Task: estimate the GGA-PBEsol result for ZnIn3AsTe4 (space group P1) (using the ZnIn3AsSe4 cell parameters) (remark: doubtful).
Answer: ε_∞ (isotropic average) 13.16 and isotropically averaged refractive index n(λ → ∞) 3.628

Task: estimate the r²SCAN+D4 result for CsMgAuSeS (space group C2/m).
Answer: ε_∞ (isotropic average) 4.482 and isotropically averaged refractive index n(λ → ∞) 2.117